Calculations on the elementary step O₂* → 2O* on Rh(211) with a Cl precoverage of 5.6 × 10¹⁴ atoms/cm² (1.07 nm² cell) with harmonic transition-state theory on optB88-vdW//rev-vdW-DF2 (remark: the same calculation in rev-vdW-DF2 missed its lab check on clean surfaces' barriers; an adsorbed state may be short-lived; the saddle is mainly another motion than the bond's breaking) yield a log10 of the forward rate constant in s⁻¹ (200 °C) of 11.1, a log10 of the forward rate constant in s⁻¹ (300 °C) of 11.4 and a log10 of the forward rate constant in s⁻¹ (400 °C) of 11.6.

Calculations on a rhodium dopant on a titanium site in tetragonal SrTiO₃ (space group I4/mcm, tetragonal) (charge 0, spin 1/2, about C1 symmetry, nucleus: Sr with 12 O at 2.64 to 2.88 Å, 3.36 Å from the atom with the most spin) with PBEsol on HSE06 geometries (remark: some of the distortion may be the host's own) yield a quadrupole coupling eQVzz/h of ⁸⁷Sr of -5.63 MHz and a net spin on the atom (in its Voronoi cell) of 0.001 electrons.

With HSE06 on r²SCAN geometries, we obtain for the 36 Ga atoms in amorphous In-Ga-Zn oxide (In:Ga:Zn = 2:3:1) (defect-free, quenched sample 3) (remark: such values missed their lab check; a learned potential made the glass) a mean size of the quadrupole coupling C_Q of ⁷¹Ga (over all) of 15.5 MHz, a mean size of the quadrupole coupling C_Q of ⁷¹Ga (over the 22 bonded to 4 O) of 16.7 MHz and a mean size of the quadrupole coupling C_Q of ⁷¹Ga (over the 14 bonded to 5 O) of 13.7 MHz.

With r2SCAN meta-GGA, we obtain for an O atom (bonded to 3 In and 1 Ga; 3.63 Å from the defect) at interstitial H (charge -1; as a hydroxyl; nearest metals Ga at 2.4 Å, Ga at 2.6 Å, In at 2.6 Å, Ga at 2.7 Å and In at 3.0 Å) in amorphous In-Ga oxide (In:Ga = 1:2) (remark: such values missed their lab check; a learned potential made the glass; metals trap two of the electrons, and in HSE06 such forms are almost never as stable as charge +1) a quadrupole coupling C_Q of ¹⁷O of -2.60 MHz and a field-gradient asymmetry η of 0.50.

Calculations on an O atom (bonded to 3 In; 2.79 Å from the defect) at an O vacancy holding one H (charge -1; as H on metal; the missing O was bonded to 2 In and 1 Ga; nearest metals Ga at 1.9 Å, In at 2.2 Å, In at 2.3 Å, In at 3.0 Å and In at 3.6 Å) in indium gallium oxide (amorphous, 2 In per 1 Ga) with HSE06 on r²SCAN geometries (remark: such values missed their lab check; a learned potential made the glass; it may ionize in a larger cell; metals trap two of the electrons, and in HSE06 such forms are almost never as stable as charge +1; includes a lasting rearrangement of the glass) yield a quadrupole coupling C_Q of ¹⁷O of 5.74 MHz.

Calculations on gaseous ScBrI2 with ωB97X-D3(BJ) yield a dipole moment of 0.19 D.

With transition-state theory with Eckart tunneling on CCSD(T)//ωB97X-D3(BJ), we obtain for the protolytic elimination of HI from Ta(OH)I₄ + H₂O to form Ta(OH)₂I₃ in the gas phase (remark: the same calculation in ωB97M-V missed its lab check on rates; its basis overbinds saddles with such heavy atoms, so the barrier is probably too low) a log10 of the rate constant in cm³ molecule⁻¹ s⁻¹ (100 °C, high-pressure limit) of -15.3, a log10 of the rate constant in cm³ molecule⁻¹ s⁻¹ (200 °C, high-pressure limit) of -15.0, a log10 of the rate constant in cm³ molecule⁻¹ s⁻¹ (300 °C, high-pressure limit) of -14.8 and a log10 of the rate constant in cm³ molecule⁻¹ s⁻¹ (400 °C, high-pressure limit) of -14.6.

Calculations on the band of the antisymmetric Hf-O stretch of O bonded to three Hf and Mo (mixed with the Hf-O stretch of O bonded to Hf and Mo; Mo-O stretch of O bonded to three Hf and Mo; one mode per cell) at the reacting site after the step O-H* + MoO2Cl2 → O-MoO2Cl* + HCl on (-111) facet of monoclinic HfO₂ hydroxylated to 2.3 terminal and 2.3 bridging OH sites per nm² (1.3 nm² cell) with r²SCAN+rVV10 (remark: not checked against measurements; the product may have lower forms; less sure, as it couples to atoms that were held) yield an infrared intensity (per cell, field normal to the surface) of 0.4 km/mol.

With harmonic transition-state theory on rev-vdW-DF2, we obtain for H₂* + O* → OH* + H* over Ru(10-15) at an O precoverage of 8.9 per nm² (1.35 nm² cell) (remark: this method missed its lab check on clean surfaces' barriers; the layer rearranges into a higher form than its reference, and a lower one may exist; the search may have missed a lower arrangement of the layer) a log10 of the forward rate constant in s⁻¹ (200 °C, per site at unit coverages) of 7.8, a log10 of the forward rate constant in s⁻¹ (300 °C, per site at unit coverages) of 8.5 and a log10 of the forward rate constant in s⁻¹ (400 °C, per site at unit coverages) of 9.0.

Calculations on Ag migration by the vacancy mechanism in Ni2Al3 (space group P-3m1) (on Ni's site, paired with a vacancy of Ni) with PBEsol on r²SCAN geometries (remark: not checked against measurements) yield a solute-vacancy binding energy (positive if they attract) of 0.12 eV.

With r²SCAN with HSE06 band edges, we obtain for I on As's site in InAl3As4 (space group P-43m) (an ordered alloy) (remark: a charge may not be stable) a zero phonon line (hole capture at charge +1) of 1.66 eV, a relaxation energy (hole capture at charge +1) of 0.51 eV, a mean phonon energy (hole capture at charge +1) of 22 meV, a lower bound on the Huang Rhys factor (hole capture at charge +1) of 22.9, a classical barrier to nonradiative capture (hole capture at charge +1) of 0.64 eV and an emission width at 300 K (hole capture at charge +1) of 0.39 eV.

With binary-encounter-Bethe (BEB) theory on G0W0 levels//ωB97X-D3(BJ), we obtain for gaseous AsH2(iPr) (name: isopropylarsine) (remark: not checked against measurements) an electron-impact ionization rate coefficient (Maxwellian electrons, kT = 2 eV) of 4e-16 m³/s, an electron-impact ionization rate coefficient (Maxwellian electrons, kT = 3 eV) of 3.2e-15 m³/s, an electron-impact ionization rate coefficient (Maxwellian electrons, kT = 5 eV) of 2e-14 m³/s and an electron-impact ionization rate coefficient (Maxwellian electrons, kT = 10 eV) of 1e-13 m³/s.

Calculations on 3-atom Pd cluster on the Ag(111) surface (lowest form found, unreacted with the surface) with r²SCAN+rVV10 (remark: this method missed its lab check; this method wrongly makes the bulk metal magnetic) yield an energy per atom relative to the bulk metal of 0.99 eV.

With r²SCAN-D4/SMD//B3LYP-D4, we obtain for the aqueous cleavage of the Si-Si bond of SiF3-Si(SiH3)(GeH3)2 (a cluster model of SiGe) by OH⁻ (3 further explicit waters, etchant at 1 mol/L, associative path) (remark: this method missed its lab check) a Gibbs energy of the first intermediate relative to the separated reactants (adduct, 25 °C) of -68.6 kJ/mol, a Gibbs energy of the second transition state relative to the separated reactants (Si-Si breaks, 25 °C) of -28.0 kJ/mol, a Gibbs energy of the second intermediate relative to the separated reactants (with the bond broken and a new group on the center, 25 °C) of -42.8 kJ/mol, a Gibbs energy of the third intermediate relative to the separated reactants (with the bond broken and a new group on the center, 25 °C) of -36.4 kJ/mol, a Gibbs energy of the fourth transition state relative to the separated reactants (H transfer, 25 °C) of -39.4 kJ/mol and a Gibbs energy of the product complex relative to the separated reactants (25 °C) of -153.2 kJ/mol.

Calculations on the lanthanum-lanthanum pair (La_Zr–La_Zr) in zircon-type ZrSiO₄ (charge -1, spin 1/2, about Cs symmetry, nucleus: O with 1 Si at 1.60 Å, 1 Zr at 2.14 Å and 1 La at 2.53 Å, 2.44 Å from the atom with the most spin) with HSE06 hybrid DFT yield a net p spin on the atom (in its PAW sphere) of 0.166 electrons.

With binary-encounter-Bethe (BEB) theory on G0W0 levels//ωB97X-D3(BJ), we obtain for gaseous Sn(OAc)2 (name: bis(acetato)tin) (remark: not checked against measurements) an electron energy at the peak of the ionization cross section of 82 eV.

Calculations on an N atom (bonded to 2 C and Ge, and to Cu of the surface) of intact adsorbed Ge(NMe2)4 on adsorbate-free Cu (111) facet (coverage 1.14 per nm²) with PBEsol ΔSCF on r²SCAN+rVV10 geometries (remark: not checked against measurements; the hole is probably overscreened in this small cell) yield a core-level N 1s binding-energy shift (relative to N bonded to 2 C and Ge in gaseous Ge(NMe2)4, after adding the adsorbate-free surface's work function) of 0.57 eV.

Calculations on the etch step (*O)2SiF2 + Cl2(g) → (*O)SiClF2 + *OCl (Cl2 breaking the Si-O back bond) on α-quartz SiO2(0001) with 9.7 F per nm² (1.44 nm² cell) with ωB97M-V//r²SCAN+rVV10 (remark: not checked against measurements) yield an adsorption energy before reaction (negative if bound) of -0.20 eV, a reaction energy (from the separated reactants to the product) of 1.86 eV and a reaction energy (from the separated reactants to the product, at the best site found) of 1.75 eV.

Calculations on F2 adsorbed on hydroxylated bixbyite In2O3(111), with 3.4 bridging OH per nm² (coverage 0.56 per nm², reacted: split into 2 × F (on In), 1 F-F bond opened) with r²SCAN+rVV10 (remark: not checked against measurements; other products may be lower) yield a reactive adsorption energy from the gas (negative if exothermic) of -3.78 eV.

Calculations on the boron-hydrogen pair (B_Ga–Hᵢ) in zinc-blende GaAs (charge -1, C3v symmetry) with RPBE at r²SCAN's lattice yield a bond length B-H (at the defect, 64-site cell, one k-point) of 1.214 Å.

With PBE0-D3(BJ)/SMD//B3LYP-D4, we obtain for the splitting of Sc(OH)₂(H₂O)-OSc(OH)₂(H₂O) (Sc₂O₃ model cluster) at the Sc–O bond by H₂O₂ (its O–O bond remaining unbroken) under aqueous conditions (3 further explicit waters, etchant at 1 mol/L, a path on which the metal first binds the new group) (remark: this method missed its lab check; includes the metal's uptake of water; the metal may hold too few waters; forms with a further bridge, which can be much lower, were left out) a Gibbs energy of the reactant complex relative to the separated reactants (25 °C) of -55.3 kJ/mol, a Gibbs energy of the first transition state relative to the separated reactants (Sc-O forms, 25 °C) of -32.7 kJ/mol, a Gibbs energy of the first intermediate relative to the separated reactants (with the bond whole and a new group other than water on the metal, 25 °C) of -53.1 kJ/mol, a Gibbs energy of the second intermediate relative to the separated reactants (with the bond whole and a new group other than water on the metal, 25 °C) of -67.4 kJ/mol, a Gibbs energy of the third transition state relative to the separated reactants (Sc-O breaks, 25 °C) of -34.9 kJ/mol and a Gibbs energy of the product complex relative to the separated reactants (25 °C) of -45.7 kJ/mol.

With harmonic transition-state theory on RPBE//rev-vdW-DF2, we obtain for the reaction TiCpCl3* → TiCpCl2* + Cl* on Al-terminated γ-TiAl(110) precovered with 5.8 C2H5 per nm² (1.37 nm² cell) (remark: the surface itself rearranges; the layer rearranges into a higher form than its reference, and a lower one may exist; may include a further rebuilding of the surface; a lower path, on which other bonds change too, may exist; may be too fast, as any rise to the separated fragments isn't counted) a log10 of the reaction probability per collision from the gas (300 °C, if the layer doesn't block it) of -25.8.

Calculations on the bromine interstitial in cassiterite (SnO₂) (in the lowest form on its migration path) with HSE06 hybrid DFT (remark: a rival form or path lies close; not checked against measurements) yield a relaxation volume (charge +1, Fermi level at the valence band top) of 21.4 Å³ and a relaxation volume (charge +1, Fermi level at the conduction band bottom) of 30.2 Å³.

With G0W0@ωB97X-D3(BJ)//ωB97X-D3(BJ), we obtain for gaseous Ni(OH)(dmamp) (name: (1-dimethylamino-2-methyl-2-propoxo)(hydroxo)nickel) (remark: not checked against measurements) a binding energy of occupied level 1 (counted from the highest, with levels of like energy grouped) of 8.7 eV, a binding energy of occupied level 2 (counted from the highest, with levels of like energy grouped) of 9.1 eV, a binding energy of occupied level 3 (counted from the highest, with levels of like energy grouped) of 9.2 eV, a binding energy of occupied level 4 (counted from the highest, with levels of like energy grouped) of 9.3 eV, a binding energy of occupied level 5 (counted from the highest, with levels of like energy grouped) of 9.8 eV and a binding energy of occupied level 6 (counted from the highest, with levels of like energy grouped) of 9.9 eV.

With HSE06 on r²SCAN geometries, we obtain for a Ga atom (bonded to 4 O; 3.75 Å from the defect) at an O vacancy holding one H (charge -1; as H on metal; the missing O was bonded to 2 In and 2 Zn; nearest metals In at 1.4 Å, In at 2.3 Å, Zn at 2.4 Å, Zn at 3.1 Å and Zn at 3.1 Å) in amorphous In-Ga-Zn oxide (In:Ga:Zn = 2:1:3) (remark: such values missed their lab check; a learned potential made the glass; it may ionize in a larger cell; metals trap two of the electrons, and in HSE06 such forms are almost never as stable as charge +1; the sign means little, as η is near 1) a quadrupole coupling C_Q of ⁷¹Ga of -9.0 MHz.

Calculations on the WH₂(O)Cl₂···AlH₂Cl product complex formed by gas-phase ligand exchange between WH(O)Cl₃ and AlH₃ (singlet) with ωB97X-V yield a Al-Cl distance (bond that the reaction forms) of 2.29 Å and a Al-Cl Mayer bond order (bond that the reaction forms) of 0.67.

With r²SCAN+rVV10, we obtain for baddeleyite-type (P21/c) ZrO₂ with Sr substituting 3.12% of the cations, dopant-compensating vacancies on 1.56% of the O sites and additional uncompensated vacancies on 1.56% of the O sites (stress-free, one quasi-random Zr31SrO62 cell) a mean Bader charge of Sr of 1.53 e, a mean Bader charge of Zr of 2.64 e and a mean Bader charge of O of -1.34 e.

Calculations on an α-In2Se3-type monolayer of Ga2SeTe2 (Se-Ga-Te-Ga-Te from the bottom) (the polar form is the one with its fourfold metal below, in the reversed form with its fourfold metal above, on the polar form's lattice) with r²SCAN+rVV10 (remark: not checked against measurements; the polar form is unstable) yield an electrostatic potential step (vacuum above minus below) of 1.355 V.

Calculations on Ti diffusion along the coincidence interface of Ru(0001) with Si-terminated 3C-SiC(111) (matched at 4:3 surface cells, rotated by 30°, SiC strained by 1.4% and 1.4%) with RPBE (remark: the same calculation in r2SCAN missed its lab check; an idealized interface) yield an activation energy including any defect formation (along [2-1-10]) of 4.33 eV, an activation energy including any defect formation (along [01-10]) of 4.33 eV, an activation energy in the easiest direction minus the bulk's of -0.40 eV and an activation energy in the easiest direction minus the bulk's, plus the segregation energy of -1.29 eV.

Calculations on an O atom (bonded to 2 In and 2 Ga; 3.22 Å from the defect) at an O vacancy holding two H (charge 0; as two H on metals; the missing O was bonded to 1 In and 2 Ga; nearest metals Ga at 2.1 Å, In at 2.1 Å, Ga at 2.4 Å, Ga at 3.2 Å and In at 3.7 Å) in amorphous multicomponent oxide with In, Ga and Zn cations in a mole ratio of 3:2:1 with r2SCAN meta-GGA (remark: not checked against measurements; a learned potential made the glass; with the core hole its sign may differ) yield an initial-state O 1s binding-energy shift (relative to its element's mean in the defect-free film) of 0.41 eV and an initial-state O 1s binding-energy shift (relative to the same atom without the defect) of 0.02 eV.

Calculations on the reaction SiH(CH3)3* → SiH(CH3)2* + CH3* on Mo(110) precovered with 2.9 (CH3)3CN per nm² (1.75 nm² cell) with RPBE//rev-vdW-DF2 (remark: only an estimate, as no saddle converged; the reactant is unbound in this method, so this means little) yield an activation barrier from the adsorbed reactant of 2.35 eV.

With optB88-vdW on rev-vdW-DF2 geometries, we obtain for an ordered monolayer of the phosphonic acid C11H25O3P (R-PO(OH)2 → RPO3H* + ½ H2, R = undecyl) on Al(111) (clean surface) (3.63 molecules per nm², 1 per cell) (remark: this kind of calculation missed its lab check; such changes were mostly too negative; noisy by about 0.05 eV; a thicker slab binds a little more weakly) a change in work function on coating of -1.52 eV.